First-principles data

Task: estimate the DFT (PBEsol) result for La4RuAu3 [Pmm2].
Answer: volume per atom 25.6 Å3/atom

Task: estimate the BEEF-vdW result for BaMgO2 [P4/nmm].
Answer: volume per atom 15.6 Å3/atom